Computed values

Task: estimate the a learned potential result for Ta4RePt2 in I4/mmm.
Answer: energy of the lowest competing structure found in a search relative to this crystal (both relaxed with a machine-learning potential, not DFT) 90 meV per atom